DFT results

1. PtCa2H4 (space group I4/mmm): B3PW91 computed electronic band gap 1.01 eV
2. ScMg2 (space group Fd-3m): GGA-PBEsol (remark: without LO-TO splitting) maximum zone-center phonon frequency (no LO-TO splitting) 395 cm-1